When amorphous Y2Si2O7 with one added Ir atom (charge state -1, E_F at midgap, averaged over the lowest-energy site of each cell) is calculated with r²SCAN (remark: not checked against measurements; a learned potential made the glass; the glass settled further in some cells), the solution energy with bulk iridium as the reference state is 4.47 eV and the solution energy (atomic Ir reference) is -2.63 eV. We ran r2SCAN+rVV10 on a surface O atom (bonded to H and 2 Ti; donating an H bond to N; level with the adsorbate-free surface's top heavy atom) beside the adsorbed product of the step NH3 → NH2* + H* (NH3 dissociates at a bond to H) on clean rutile TiO2(110) (at a coverage of 0.87/nm²) (remark: the product may have lower forms) and found that its O-H bond distance is 0.99 Å, its O-Ti bond distance is 2.01 Å and its H-bond distance between its own H and the accepting N atom is 2.00 Å. When the reaction Hf(HCOO)* + F* + HCOOH(g) → Hf(HCOO)2* + HF(g) at a top Hf atom (originally bonded to 6 F; already out on the surface, 6.3 Å from its lattice site) on F-terminated m-HfO2(-111) (18.3 F nm⁻²) (on a reconstructed surface, cell area 1.31 nm²) is calculated with RPBE//r2SCAN+rVV10 (remark: not checked against measurements; includes a rearrangement of the surface; the surface has many rebuilt forms, and lower ones may exist; the surface is metastable, as it has a lower form), the ligand-uptake reaction energy is 0.16 eV. We ran r2SCAN with semicore states on a Zn atom (bonded to 3 O at 1.85 to 1.89 Å) in In-Ga-Zn oxide (amorphous, 1:3:6 metal atomic ratio) (defect-free, melt-quenched sample 5) (remark: such values missed their lab check; a learned potential made the glass) and found that its ⁶⁷Zn quadrupolar coupling constant C_Q is 62.5 MHz. When SiH3SiH2 adsorbed on Ni/Si-terminated NiSi(111) precovered with 1.3 iPr-amd per nm² (1.54 nm² cell, iPr-amd: N,N'-diisopropylacetamidinate) is calculated with rev-vdW-DF2, the adsorbate net charge from Bader charge analysis is -0.12 e, the change in work function due to adsorption is 0.24 eV and the highest adsorbate normal-mode frequency (harmonic approximation) is 2144 1/cm. We ran r2SCAN on HSE06 geometries on niobium on the hafnium site next to aluminum on the hafnium site (NbHf–AlHf) in monoclinic HfO2 (P2_1/c, monoclinic) (charge -1, spin 1/2, about C1 symmetry, nucleus: Hf with 7 O at 2.03 to 2.25 Å, 3.38 Å from the atom with the most spin) (remark: hardly checked against measurements for such a metal; the isotropic part lacks core polarization) and found that its isotropic component of the ¹⁷⁷Hf hyperfine tensor is 21.3 MHz and its axial part (A∥ − A_iso)/2 of the ¹⁷⁷Hf hyperfine tensor is 0.40 MHz. When an O atom (bonded to 4 Zn; 3.18 Å from the defect) at an O vacancy (charge +2; the missing O was bonded to 2 In and 2 Zn; nearest metals Zn at 2.1 Å, Zn at 2.3 Å, In at 2.4 Å, In at 2.4 Å and Zn at 2.8 Å) in amorphous InZnO_x (In/Zn = 1/2) is calculated with LAK on r2SCAN geometries (remark: such values missed their lab check; a learned potential made the glass; includes a lasting rearrangement of the glass), the ¹⁷O quadrupolar coupling constant C_Q is 2.06 MHz. We ran optB88-vdW//rev-vdW-DF2 on the reaction MoH2Cp2* → MoHCp2* + H* on Si-terminated tetragonal MoSi2(112) precovered with 6.1 Cl per nm² (1.65 nm² cell) (remark: the same calculation in rev-vdW-DF2 missed its lab check on clean surfaces' barriers; the surface itself rearranges; includes a transfer of charge that depends on the cell, and is probably overstated; the layer rearranges into a higher form than its reference, and a lower one may exist; the search may have missed a lower arrangement of the layer; may include a further rebuilding of the surface; getting through the layer probably has a higher barrier) and found that its forward barrier E_a,fwd, referenced to the adsorbed reactant is 0.54 eV. We ran PBE0-D3(BJ)/SMD//B3LYP-D4 on the aqueous cleavage of the Hf-N bond of HfF3-NHHf(OH)3 (a cluster model of the oxidised surface of a nitride of Hf) by HCl (3 further explicit waters, etchant at 1 mol/L, its parts already together, a path on which the metal first binds the new group) (remark: this method missed its lab check; includes the metal's uptake of water; the metal may hold too few waters; forms with a further bridge, which can be much lower, were left out) and found that its free energy of the pre-reaction complex with respect to the isolated reactants at 25 °C is -174.8 kJ/mol, its ΔG‡(TS1) vs. separated reactants (Hf–Cl formation, 25 °C) is -139.1 kJ/mol, its free energy at 25 °C of the intermediate with the bond unbroken and a new non-aqua ligand on the metal centre, relative to the isolated reactants is -189.5 kJ/mol, its ΔG of TS2 vs. separated reactants (Hf–N cleavage, 25 °C) is -128.9 kJ/mol and its product-complex free energy at 25 °C, referenced to the free reactants is -237.7 kJ/mol. We ran r2SCAN+rVV10 on a shorted capacitor of wurtzite Al0.67Sc0.33N (0001) between Pt(111) electrodes (8 cation planes thick, ordered alloy with zigzag chains of the rarer cation, fcc Pt strained to fit the film, abrupt single-domain model, with Ti in place of the metal of the electrode's first plane at its top interface, polarized away from the top interface) (remark: not checked against measurements) and found that its mean bulk cation–anion polar displacement along the out-of-plane direction is 0.50 Å. When an N atom (in C6H14N; bonded to 2 C, and to Ga of the surface) of the adsorbed product of the step SiH3(NiPr2) → SiH3* + NiPr2* on clean GaAs(110) (at a coverage of 0.74/nm²) is calculated with r2SCAN ΔSCF on r2SCAN+rVV10 geometries (remark: not checked against measurements; the product may have lower forms), the N 1s photoelectron binding-energy shift ΔE_b, taking N bonded to 2 C and Si in gaseous SiH3(NiPr2) as zero is -1.87 eV, the initial-state contribution to the N 1s core-level shift relative to N bonded to 2 C and Si in gaseous SiH3(NiPr2) is 0.27 eV and the final-state relaxation contribution to the N 1s BE shift with respect to the N atom bonded to 2 C and Si in the gas-phase SiH3(NiPr2) molecule is -2.14 eV. We ran PBEsol on the band of the Si-H stretch of SiH bonded to three Si (one mode per cell) at the reacting site after the step O-H* + O-HfCl3* → (O)2HfCl2* + HCl (earlier: HfCl4 binds at O-H and loses Cl as HCl) on Si(100)-(2×1), with one OH and one H on each dimer, and every OH on the same side of the row (1.2 nm² cell) (remark: not checked against measurements; the product may have lower forms; rough, from few k-points) and found that its in-plane infrared intensity I_x + I_y per cell is 13 km/mol. When ZrN(100), starting from the clean surface, with 9.5 N per nm² each exchanged for 3 F (surface unit cell of 0.84 nm²) is calculated with r2SCAN+rVV10 (remark: a rebuilt layer, which a real surface needn't reach; from a provisional projection; its electronic state is in doubt), the back-bond strength as mean ICOHP before modification, Zr–N bonds that stay intact at surface Zr bonding to 1 added F is -3.19 eV and the mean ICOHP per intact Zr–N back bond in the modified surface, surface Zr carrying 1 added F is -3.55 eV. When the (110) surface of zinc blende (F-43m) ZnO (Δμ_H2O = -1.5 eV relative to a free H2O molecule at 0 K, lowest-energy termination found) is calculated with r2SCAN+rVV10 (remark: not checked against measurements), the specific surface energy is 1.34 J/m^2 and the H2O surface density is 0 H2O per nm². When vanadium on the gallium site in GaSb (net spin moment: 2 μB for charge 0, 3 μB for charge -1) is calculated with r2SCAN + one-dimensional multiphonon theory with HSE06 coupling (remark: one charge would lose its carrier to a band; from an extrapolated curve; other routes probably dominate; such values missed their lab check badly, and real capture can be far faster), the direct multiphonon hole capture cross-section at 300 K, charge state -1 is 3.7e-19 cm². We ran r²SCAN on N trapped at a vacancy of Si in VSi2 (P6_222, hexagonal) (N coordination: 1 Si + 3 V) (remark: rough, from a coarse k-mesh) and found that its Ω_rel is 0.9 Å³. We ran r2SCAN-D4/SMD//B3LYP-D4 on Ge–O bond cleavage in GeH(SiH3)2-OH (a cluster model of SiGe) by HF in aqueous solution (explicit solvation by 3 further H2O, 1 mol dm⁻³ etchant, direct mechanism involving no adduct, as an alternative to the lowest route found) (remark: this method missed its lab check) and found that its Gibbs free energy barrier at 25 °C (largest rise from the reactants or any preceding minimum) is 55.3 kJ/mol. When a Ga atom (bonded to 4 O at 1.81 to 1.92 Å) in amorphous GaZnO_x (Ga/Zn = 1/1) (defect-free, melt-quenched sample 5) is calculated with r2SCAN with semicore states (remark: such values missed their lab check; a learned potential made the glass), the C_Q(⁷¹Ga) is -25.5 MHz. We ran rev-vdW-DF2 on an ordered monolayer of the amine C8H19N (R-NH2 → RNH2*, R = octyl) on bare Re(0001) surface (5.08 molecules/nm², 1 per cell) and found that its number of tail bonds in the gauche conformation is 0 per cell, its average number of bonds anchoring the adsorbate to the surface is 1 per molecule and its adsorbate nitrogen to surface rhenium bond length is 2.32 Å. We ran LAK on r2SCAN geometries on an O atom (bonded to 2 Ga and 1 Zn; 3.77 Å from the defect) at interstitial H (charge -1; as a hydroxyl; nearest metals Ga at 2.5 Å, Zn at 2.5 Å, Zn at 2.5 Å, Ga at 3.0 Å and Ga at 3.0 Å) in amorphous GaZnO_x (Ga/Zn = 2/1) (remark: such values missed their lab check; a learned potential made the glass; metals trap two of the electrons; includes a lasting rearrangement of the glass) and found that its ¹⁷O quadrupolar coupling constant C_Q is 4.79 MHz. When interstitial O at the coincidence interface of RuAl(110) with O-terminated α-quartz SiO2(0001) (one solute atom per 1.26 nm², matched at 10:6 surface cells, rotated by 0°, SiO2 strained by 1.1% and -1%) is calculated with RPBE (remark: the same calculation in r2SCAN missed its lab check; an idealized interface, with no sites tried inside the SiO2; the partner has distorted; the host has moments that may be an artifact; the interface was relaxed in a higher electronic state; the conductor would break within itself first; the fracture surfaces are metastable; the bare oxygen-rich face may have a lower form), the solute-induced change in the work of separation per solute atom in the Rice-Wang model, solute on the RuAl side after fracture (negative = embrittling) is -1.02 eV. When an In atom (bonded to 4 O and 2 H; to 5 O without the defect; 1.83 Å from the defect) at an O vacancy holding two H (charge 0; as two H on metals; the missing O was bonded to 2 In and 2 Zn; nearest metals Zn at 2.1 Å, Zn at 2.1 Å, In at 2.2 Å, In at 2.8 Å and Zn at 3.2 Å) in amorphous InZnO_x (In/Zn = 1/5) is calculated with LAK on r2SCAN geometries (remark: such values missed their lab check, which had only other elements; a learned potential made the glass), the ¹¹⁵In NMR quadrupolar coupling parameter C_Q is 302 MHz. When monolayer ZrS2 on a polar monolayer of CuInP2Se6 (√3×√3 on 1×1 cells, rotated by 30°, the polar layer strained to fit, the polar layer's dipole away from ZrS2, which lies on its side without the Cu) is calculated with rev-vdW-DF2 with spin-orbit coupling (remark: not checked against measurements), the valence-band offset ΔE_v (ZrS2 minus polar layer) is -0.745 eV, the vacuum-aligned VBM of ZrS2 (vacuum taken below the polar layer) is -6.113 eV, the conduction band edge difference (ZrS2 minus polar layer) is -0.594 eV and the vacuum-aligned CBM of ZrS2 (vacuum reference below the polar layer) is -5.037 eV. We ran r2SCAN+rVV10 on rescaled rev-vdW-DF2 geometries on Zn substituting for one Ti atom 1.3 Å beneath the Si-terminated (021) surface of C49-TiSi2 (lattice parameters a < c < b, relaxed Zn sits off-site) (remark: the same calculation in rev-vdW-DF2 missed its lab check on pure metals; the real surface would probably be partly covered by its own adatoms) and found that its substitution energy of Zn for Ti relative to bulk Zn and bulk Ti is 2.65 eV. When the reaction Co(CO)4* → Co(CO)3* + CO* on Al/Co-terminated CoAl(110) precovered with 4.4 CO per nm² (0.91 nm² cell) is calculated with harmonic transition-state theory on r2SCAN+rVV10//rev-vdW-DF2 (remark: the same calculation in rev-vdW-DF2 missed its lab check on clean surfaces' barriers; no saddle, as the path falls straight to the products; the slab's lower magnetic state isn't used; may be too fast, as any rise to the separated fragments isn't counted), the base-10 logarithm of the reaction probability per incident gas molecule at 300 °C, if not blocked by the layer is 0.0. When the gas-phase dissociative electron attachment e⁻ + RhCp(vtms)(CO) → RhCp(CO)⁻ + SiMe3(vinyl) (vtms: vinyltrimethylsilane) is calculated with B2GP-PLYP-D3(BJ)//ωB97X-D3(BJ) (remark: not checked against measurements), the thermochemical reaction threshold ΔE(0 K) is 0.69 eV. When the reaction SnH2* → Sn* + H2(g) (elimination from an adsorbed fragment; the group's H leaves with one of its own H atoms) bridging neighbouring atoms of two dimers in one row (Ge and Ge) on clean Ge(001)-(2×1) apart from the reaction site (surface cell area 2.56 nm²) is calculated with transition-state theory on r2SCAN+rVV10 (remark: not checked against measurements; a state with two lone dangling bonds may have a lower, spin-polarized form; the surface rearranged as it relaxed), the common logarithm of the reaction rate constant over the barrier (s⁻¹) at T = 300 °C is 5.7, the common logarithm of the reaction rate constant over the barrier (s⁻¹) at T = 400 °C is 6.8 and the common logarithm of the reaction rate constant over the barrier (s⁻¹) at T = 500 °C is 7.6. We ran rev-vdW-DF2 on interstitial O in the Cu(111) subsurface (least tightly bound of 5 adsorbed O per cell (9.9 per nm²), incorporated at its most favorable site up to 2.15 Å into the slab, with the others kept on the surface) (remark: the layer reconstructs the surface, and other reconstructions may be lower; a host atom moved far off its site; metastable, as a structure with a displaced host atom lies lower) and found that its h_O above the clean-surface top atomic plane is -0.70 Å, its shortest O–Cu distance is 1.92 Å, its nearest-neighbor O–O distance between this atom and the rest of the layer is 2.93 Å and its O Bader charge is -1.02 e. When an added O atom (bonded to 1 H at 0.96 Å and 1 Si at 1.63 Å with an angle of 113°; 1.9 Å into the amorphous SiO2 from the interface) at a Si dangling bond (backed by two O and one Si) with added OH (charge 0; 1.6 Å into the amorphous SiO2 from the interface) in a stack of SiO2 film on the Si(110) substrate is calculated with HSE06 (remark: one small model of the interface), the net charge on O from ground-state IAO population analysis is -0.83 e. When lithium on the gallium site next to arsenic on the nitrogen site (LiGa–AsN) in GaN (charge +1, spin 1/2, about C1 symmetry, nucleus: Ga with 4 N at 1.91 to 2.26 Å and 1 Li at 2.51 Å, 4.02 Å from the atom with the most spin) is calculated with r2SCAN on HSE06 geometries (remark: a lower, rearranged state exists), the e²qQ/h for ⁶⁹Ga is 53.5 MHz and the Voronoi atomic spin population ρ is 0.006 electrons. We ran ωB97M-V//r2SCAN+rVV10 on the etch step SF4(g) → 2 F (each on 1 In) + SF2 (on 1 As) (SF4 breaking its S-F bond) on bare InAs(110) (1.57 nm² cell) (remark: not checked against measurements; the saddle may be that of another motion) and found that its E_a from the initial state of the path is 0.19 eV, its transition-state energy relative to the separated reactants is -0.27 eV and its transition-state energy relative to the final state, E_TS − E_FS is 0.97 eV. When an O atom (bonded to 3 In and 2 Zn; 3.69 Å from the defect) at interstitial H (charge -1; as a hydroxyl; nearest metals Ga at 2.3 Å, Zn at 2.6 Å, In at 2.7 Å, Ga at 2.7 Å and Ga at 3.0 Å) in In-Ga-Zn oxide (amorphous, 3:2:1 metal atomic ratio) is calculated with LAK on r2SCAN geometries (remark: such values missed their lab check; a learned potential made the glass; it may ionize in a larger cell; metals trap two of the electrons, and in HSE06 such forms are almost never as stable as charge +1; the sign means little, as η is near 1), the ¹⁷O quadrupolar coupling constant C_Q is 1.19 MHz.